First-principles data

At the r2SCAN+rVV10 level, the band of the Si-O stretch of OH bonded to Si (mixed with the bend of OH bonded to Si; Si-O stretch of O bonded to Hf and Si; the higher in wavenumber of 2 such; 2 modes per cell) at the reacting site before the step O-H* + (O)2Hf(C5H5)(NMe2)* → (O)3Hf(C5H5)* + HNMe2 (earlier: HfCp(NMe2)3 binds at O-H and loses NMe2 as HNMe2, then the grafted group loses NMe2 as HNMe2 to another O-H) on amorphous SiO2 surface carrying 4.1 × 10¹⁴ OH/cm² (A_cell = 1.5 nm²) (remark: not checked against measurements; one small patch, and a learned potential made the glass) shows an infrared intensity (per cell, field normal to the surface) of 30 km/mol.
At the RPBE//r2SCAN+rVV10 level, the ligand transfer F* + SiHCl(CH3)2 → H* + SiFCl(CH3)2, which hands H to a top Mg atom (originally bonded to 5 F) on (110) surface of MgF2 (A = 1.58 nm² per surface cell) (remark: not checked against measurements; the ligand ends on another atom) shows a reaction energy (from the separated reactants to the separated products) of 0.86 eV and a desorption energy of the gaseous product of -0.82 eV.
According to r2SCAN with semicore states, an O atom (bonded to 3 In and 1 Zn at 2.04 to 2.22 Å) in amorphous In-Ga-Zn oxide (In:Ga:Zn = 3:2:1) (defect-free, quenched sample 7) (remark: such values missed their lab check; a learned potential made the glass) has a quadrupole coupling C_Q of ¹⁷O of 3.47 MHz.
According to r2SCAN molecular dynamics, the recoil ejection of ZrF from the surface of (-111) surface of monoclinic ZrO2, originally clean, then F-substituted (O replaced by 2 F, 6.8 per nm²) (kick along the outward surface normal applied to ZrF as a unit, bridging ligands included, 4 Zr-O, 3 Zr-F and 1 F-Zr surface bonds, Zr 2.95 Å beneath the topmost atom, 1.33 nm² supercell, T = 0 K) (remark: not checked against measurements; may be off, as the trajectory didn't conserve energy well) has an outward kinetic energy left to the ZrF2O once it has escaped (estimated after a recoil of 14.21 eV) of 1.01 eV.
According to PBEsol on HSE06 geometries, the complex formed by sulfur incorporated on the oxygen sublattice and tin incorporated on the hafnium sublattice in monoclinic HfO2 (charge -1, spin 1/2, on the O site with 3 Hf at a mean 2.08 Å, about C1 symmetry, nucleus: O with 3 Hf at 2.07 to 2.12 Å, 5.01 Å from the atom with the most spin) (remark: this charge is never the stable one; the sign means little, as η is near 1) has a quadrupole coupling eQVzz/h of ¹⁷O of 0.93 MHz.
According to HSE06 on r2SCAN geometries, an O atom (bonded to 2 Ga and 2 Zn; 3.63 Å from the defect) at an O vacancy holding two H (charge +2; as one H on metal and a hydroxyl; the missing O was bonded to 1 Ga and 3 Zn; nearest metals Ga at 1.7 Å, Zn at 2.1 Å, Zn at 2.3 Å, Zn at 2.9 Å and Ga at 3.4 Å) in amorphous Ga-Zn-O with Ga:Zn = 1:2 (remark: such values missed their lab check; a learned potential made the glass) has a quadrupole coupling C_Q of ¹⁷O of -2.52 MHz.
According to r2SCAN with HSE06 band edges, tantalum incorporated on the indium sublattice in Al3InP4 (P-43m) (alloy with ordered site occupancies, growth conditions best suited to forming the defect, μ_Ta − μ_Ta(elemental) = -1.29 eV, μ_In − μ_In(elemental) = 0 eV) (remark: not checked against measurements) has a formation energy with Fermi level at valence band top (charge +2) of 1.03 eV, a formation energy with Fermi level at valence band top (charge +1) of 1.79 eV, a formation energy with Fermi level at valence band top (charge 0) of 3.09 eV, a formation energy with Fermi level at valence band top (charge -1) of 5.61 eV, a formation energy with Fermi level at valence band top (charge -2) of 8.56 eV and a formation energy with Fermi level in mid gap of 2.99 eV.
According to rev-vdW-DF2, HCO/Ru(0001) precovered with dmbd at a density of 1.3 nm⁻² (1.59 nm² cell, dmbd: 2,3-dimethylbutadiene) (remark: this method missed its lab check on clean surfaces; an adsorbed state may be short-lived; the clean surface's cell may differ in width) has a change in adsorption energy from the clean surface (positive if weaker) of 0.02 eV.
At the HSE06 on r2SCAN geometries level, a Zn atom (bonded to 4 O; 3.92 Å from the defect) at interstitial H (charge -1; as H on metal; nearest metals In at 1.9 Å, In at 2.0 Å, In at 3.0 Å, Zn at 3.5 Å and Zn at 3.6 Å) in a-In–Ga–Zn–O with cation ratio In:Ga:Zn = 2:1:3 (remark: such values missed their lab check; a learned potential made the glass; usually not the lowest form at this charge; includes a lasting rearrangement of the glass) shows a quadrupole coupling C_Q of ⁶⁷Zn of 20.8 MHz.
According to HSE06, an O vacancy close to the o-HfO2(100)/a-SiO2 heterointerface (1.8 Å into orthorhombic HfO2 from interface 2, site bonded to 3 Hf) (remark: one site in one model) has a net spin moment (charge state 0) of 0.00 μB and a shortest distance across the vacancy, Hf-Hf (charge state 0) of 3.23 Å.
At the rev-vdW-DF2 level, the reaction CH3OH* → CH3* + OH* on Ir(111) precovered with 2.9 CH2CHCH2 per nm² (1.03 nm² cell) (remark: not checked against measurements) shows a reaction energy (each species adsorbed separately) of -0.17 eV.
At the PBEsol on HSE06 geometries level, Mo on C's site in C (Fd-3m) (charge 0, spin 1, about Td symmetry, nucleus: C with 4 C at 1.50 to 1.56 Å, 2.59 Å from the atom with the most spin, mean of 12 alike) shows an isotropic ¹³C hyperfine coupling a of 22.8 MHz, an axial ¹³C hyperfine coupling b (A∥ = a + 2b) of 1.64 MHz and a net spin on the atom (in its Voronoi cell) of 0.026 electrons.
At the HSE06 level, lanthanum incorporated on the zirconium sublattice in ZrHfO4 (Pc) (μ_tot(q = +1) = 2 μB, μ_tot(q = 0) = 1 μB) (remark: the same atoms are lower as another defect) shows a mass-weighted displacement ΔQ between the charge states (+1/0) of 2.97 amu^½ Å and a largest displacement of an atom between the charge states (+1/0) of 0.23 Å.
According to PW6B95-D3(BJ)//ωB97X-D3(BJ), an intermediate of the gas-phase ligand exchange RuOF4 + Al(CH3)2Cl → RuOClF3 + Al(CH3)2F (singlet, with both the old and the new bonds) (remark: not checked against measurements) has an enthalpy at 298 K relative to the separated reactants of -119.2 kJ/mol.
At the HSE06 ΔSCF on r2SCAN geometries level, an O atom (neighbours Ga at 1.88 Å (which has 4 O), Zn at 1.97 Å (4 O), In at 2.22 Å (6 O), Ga at 2.26 Å (5 O); 3.1 Å from the defect) at an O vacancy holding two H (charge 0; as two H on metals; the missing O was bonded to 2 Ga and 2 Zn; nearest metals Zn at 1.9 Å, Ga at 2.0 Å, Ga at 2.1 Å, Zn at 2.4 Å and Zn at 3.4 Å) in a-In–Ga–Zn–O with cation ratio In:Ga:Zn = 1:3:2 (remark: not checked against measurements; a learned potential made the glass) shows a core-level O 1s binding-energy shift (relative to its element's mean in the defect-free film) of -0.04 eV.
At the HSE06 on r2SCAN geometries level, an O atom (bonded to 1 In and 3 Zn; 3.09 Å from the defect) at an O vacancy (charge 0; the missing O was bonded to 2 In and 1 Zn; nearest metals Zn at 1.6 Å, In at 1.7 Å, In at 1.8 Å, In at 3.3 Å and Zn at 3.6 Å) in amorphous In-Zn-O with In:Zn = 1:2 (remark: such values missed their lab check; a learned potential made the glass) shows a quadrupole coupling C_Q of ¹⁷O of -2.50 MHz.
According to a collision-limit estimate on PBE0-D3(BJ), the gas-phase reaction Ta(SiCl3)Cl4 → TaCl4 + SiCl3 (remark: not checked against measurements) has a log10 of an upper bound on the high-pressure rate constant in s⁻¹ (200 °C) of -0.6 and a log10 of an upper bound on the high-pressure rate constant in s⁻¹ (300 °C) of 2.9.
At the LAK with a full core hole on r2SCAN geometries level, an O atom (neighbours Ga at 1.84 Å (which has 4 O), In at 2.14 Å (6 O), In at 2.15 Å (5 O)) in amorphous In-Ga-O with In:Ga = 2:1 (quenched structure 3, no defects, broadening of 1 eV, energy axis shifted so the ZnO peak matches experiment) (remark: not checked against measurements; a learned potential made the glass) shows a peak cross-section of the O K-edge absorption (1st of 2 peaks) of 1.27 Mb and a peak cross-section of the O K-edge absorption (2nd of 2 peaks) of 0.89 Mb.
According to HISS, an O vacancy with added 2 F near the interface of SiO2 on Si0.75Ge0.25(001) strained to Si (5.6 Å into the amorphous SiO2 from interface 1) (remark: one site in one model; shallow levels aren't counted; its depth differs with its charge) has a stable charge across the gap of Si0.75Ge0.25 of 0.00 e.
According to PBE0-D3(BJ) on r2SCAN+rVV10 geometries, one N2 molecule in GeO2 (amorphous) (remark: not checked against measurements; a learned potential made the glass; in some cells the top is approximate, as no saddle converged) has a barrier to permeation (highest point of the easiest path through the glass, relative to the free gas, median over 5 cells) of 0.77 eV and a barrier to diffusion (highest point of the easiest path through the glass, relative to the lowest site, median over 5 cells) of 1.05 eV.
According to rev-vdW-DF2, N2H4 on the (321) surface of molybdenum precovered with 10.8 fluorine atoms per nm² (lateral cell area: 1.11 nm²) (remark: the layer rearranges into a higher form than its reference, and a lower one may exist) has a shortest bond from adsorbate N to surface Mo of 2.29 Å, a N-H bond length within the adsorbate of 1.03 Å and a N-N bond length within the adsorbate of 1.46 Å.
According to r2SCAN molecular dynamics, one impact of a neutral 25 eV Ar atom on bare Si(111), with adatoms and rest atoms (2×2) (incident along the normal, on a line that passes 1.28 Å from Si 1.3 Å below the top and 1.35 Å from Si 1.8 Å below the top, slab at 0 K, depths below the host's highest atom, negative above it) (remark: one trajectory, not a mean) has a distance from the projectile to its nearest atom (at 34.5 fs) of 1.85 Å, a distance from the projectile to its nearest atom (at 45 fs) of 2.14 Å, a distance from the projectile to its nearest atom (at 87.2 fs) of 2.20 Å, a distance from the projectile to its nearest atom (at 165.2 fs) of 3.27 Å, a distance from the projectile to its nearest atom (at 237.2 fs) of 3.02 Å and a distance from the projectile to its nearest atom (at 288.2 fs) of 4.01 Å.
At the HISS level, the oxygen-vacancy–hydrogen complex near the interface of a-SiO2-capped β-Ga2O3(-201) (1.0 Å deep, β-Ga2O3 side of interface 1) (remark: one site in one model; the passivant doesn't stay bonded at the defect; an unsure charge correction; its depth differs with its charge; the same calculation in HSE06 missed its lab check) shows a transition level above valence band of β-Ga2O3 (+3/+1) of 3.48 eV.
According to HSE06 on r2SCAN geometries, an In atom (bonded to 5 O; 2.92 Å from the defect) at an O vacancy holding two H (charge +2; as one H on metal and a hydroxyl; the missing O was bonded to 3 In and 1 Ga; nearest metals In at 2.1 Å, Ga at 2.2 Å, In at 2.2 Å, In at 2.5 Å and In at 3.4 Å) in amorphous In-Ga-O with In:Ga = 3:1 (remark: such values missed their lab check, which had only other elements; a learned potential made the glass) has a quadrupole coupling C_Q of ¹¹⁵In of 210 MHz.
According to r2SCAN on HSE06 geometries, the complex formed by aluminum incorporated on the silicon sublattice and boron incorporated on the carbon sublattice in 3C-SiC (3C polytype, charge -1, spin 1/2, about C3v symmetry, nucleus: C with 4 Si at 1.87 to 1.91 Å, 2.98 Å from the atom with the most spin, mean of 3 alike) has a net spin on the atom (in its Voronoi cell) of 0.046 electrons.
At the ωB97M(2) with measured sublimation enthalpies and rev-vdW-DF2's formation energy of the solid level, the reaction 5 Ti(C6H6)2(g) + 3 SiH3CH3(g) → Ti5Si3(s) + 10 C6H6(g) + 3/2 C2H4(g) + 6 H2(g) (remark: the same calculation in ωB97M-V missed its lab check) shows a reaction enthalpy at 298 K of -4.16 eV.
According to r2SCAN+rVV10 on rev-vdW-DF2 geometries, an ordered monolayer of the carboxylic acid C13H26O2 (R-COOH → RCOO* + H*, R = dodecyl, H* on a surface anion) on bare AlN(10-10) surface (remark: this kind of calculation missed its lab check) has a packing density with the lowest energy per molecule (out of 2.59, 3.24 and 4.32) of 3.24 molecules/nm².
At the RPBE on r2SCAN+rVV10 geometries level, single Cd atom on freestanding 1H-phase WSe2 monolayer with both Se atoms removed from each of two neighbouring columns (remark: not checked against measurements) shows a barrier to pass through the sheet from where it lands of 0.46 eV and a barrier to pass through the sheet from its deepest site of 0.54 eV.
At the rev-vdW-DF2//r2SCAN+rVV10 level, the reaction O-H* + (O)2Ta(NMe2)3* → (O)3Ta(NMe2)2* + HNMe2 (later ligand exchange; following O-H* + Ta(NMe2)5 → O-Ta(NMe2)4* + HNMe2 and then O-H* + O-Ta(NMe2)4* → (O)2Ta(NMe2)3* + HNMe2; the grafted Ta is bonded to two O and one OH of the surface) on hydroxylated α-Al2O3(0001), with 15.3 bridging OH per nm² (1.37 nm² cell) (remark: r2SCAN+rVV10 missed its lab check on barriers) shows an activation barrier of 0.35 eV and a reverse barrier (from the adsorbed products) of 0.01 eV.
According to r2SCAN, lead incorporated on the zinc sublattice in GaInZnO4 (R3m) (ordered model, q = +2) has a displacement of Pb from the lattice site of 0.02 Å.
According to r2SCAN with semicore states, an In atom (bonded to 5 O at 2.04 to 2.32 Å) in amorphous In-Zn-O with In:Zn = 1:1 (defect-free, melt-quenched sample 5) (remark: such values missed their lab check, which had only other elements; a learned potential made the glass) has a quadrupole coupling C_Q of ¹¹⁵In of -281 MHz.
At the HSE06 ΔSCF on r2SCAN geometries level, an In atom (with a share of the trapped electrons; neighbours O at 2.12, 2.19, 2.24 and 2.45 Å; nearest metal Zn at 2.67 Å; 4.18 Å from the defect) at interstitial H (charge -1; as a hydroxyl; nearest metals Ga at 2.3 Å, In at 2.8 Å, In at 2.8 Å, In at 2.9 Å and Ga at 2.9 Å) in amorphous In-Ga-Zn oxide (In:Ga:Zn = 2:3:1) (remark: not checked against measurements; a learned potential made the glass; metals trap two of the electrons, and in HSE06 such forms are almost never as stable as charge +1; includes a lasting rearrangement of the glass; without the cell's charged background, about 0.2 eV higher per unit of positive charge) shows a core-level In 3d binding-energy shift (relative to its element's mean in the defect-free film) of -0.04 eV.